DFT (PBEsol) predicts that NbCoAl (Cmcm) has a volume of 13.6 Å³ per atom.
r2SCAN meta-GGA gives monoclinic Cr5Te8 a formation energy of -0.44 eV per atom.
r2SCAN meta-GGA gives the (112) surface of α-ZnP2 (P43212) a surface energy of 0.86 J/m².
r2SCAN meta-GGA gives 8H-SiC(10-11) (remark: may be polar) a surface energy of 3.72 J/m². In experiments on SiC (phase not stated), the mean surface energy is 2.8 J/m² (ceramic).
derived from diffusion Monte Carlo on cohesion (with LDA's fixed nodes) and from the RPA on formation and cohesion (on r2SCAN's orbitals) gives Ba1 Mg2 P2 (P-3m1, No. 164) a shortfall of the RPA's cohesive energy of 0.06 eV per atom.
derived from the RPA on the spins' coupling (on r2SCAN+U's orbitals) predicts that Ca1 Mn1 Na1 O4 (Cmcm, No. 63) has a lead of the best antiparallel order over parallel spins by the RPA of 5.5 meV per magnetic atom.
r2SCAN meta-GGA gives the (111) surface of HfTiRu2 (Fm-3m) a surface energy of 2.92 J/m².
HSE06 hybrid DFT predicts that Ge1 In1 Se1 (R-3m, No. 166) has a calculated band gap of 0.78 eV.
r2SCAN meta-GGA predicts that Ni1 Sb1 Y1(210) (F-43m, No. 216) (spin polarisation off) has a surface energy of 1.42 J/m².
r2SCAN+rVV10 predicts that SrBi2O6 (P-31m) has a shear modulus of 39 GPa and a Young's modulus of 101 GPa.
HSE06 hybrid DFT gives Mg2 S1 Se1 (R-3m, No. 166) a calculated least direct gap of 3.71 eV and a calculated band gap with spin-orbit coupling of 2.75 eV.
r2SCAN+rVV10 gives Cd5OS4 (P21) a density of 5.13 g/cm³, an energy above competing phases of 35 meV/atom and a cohesive energy of 3.04 eV/atom.
r2SCAN meta-GGA predicts that Ti4AlC3 (P63/mmc) has a shear modulus of 149 GPa and a Young's modulus of 352 GPa.
r2SCAN+rVV10 gives beta-Zr2N2S a density of 5.56 g/cm³, an energy above competing phases of -187 meV/atom and a cohesive energy of 6.97 eV/atom.
r2SCAN meta-GGA predicts that Ga1 Mn5 (Cmmm, No. 65) has a formation energy of -0.10 eV per atom.
r2SCAN+rVV10 predicts that Ba1 Bi2 O6 (P-31m, No. 162) has a volume of 17.2 Å³ per atom.
r2SCAN meta-GGA gives Fe4 Sc1 Si2 (Pnnm, No. 58) a density of 5.84 g/cm³, an energy above competing phases of 21 meV/atom, a cohesive energy of 4.96 eV/atom and a states at Fermi level of 0.49 per eV per atom.
r2SCAN meta-GGA gives MnCuGa (P63/mmc) a magnetic moment of 0.00 μB per atom.
r2SCAN meta-GGA predicts that monoclinic Y2O3(20-1) (C2/m, No. 12) has an ionization energy of 6.43 eV.
r2SCAN+U+rVV10 gives F19 O5 V6 (Cm, No. 8) a formation energy of -2.73 eV per atom.
r2SCAN meta-GGA predicts that Fe3 Ge1 Ni12 (P4/mmm, No. 123) has a bulk modulus of 211 GPa.
the RPA on the volume (on r2SCAN's orbitals) predicts that Ag2 Al2 Se1 Te3 (C2, No. 5) has a volume by the RPA of 28.98 Å³ per atom.
r2SCAN+rVV10 gives hexagonal antiperovskite Ba3SbN(10-10) (P6_3/mmc, No. 194) a surface energy of 0.56 J/m².
r2SCAN+U predicts that Bi3 Fe1 O7 (P2_1, No. 4) has a largest atomic moment of 3.90 μB, a magnetisation of 0.00 T and a lead of parallel spins over the best other order of -35 meV per magnetic atom.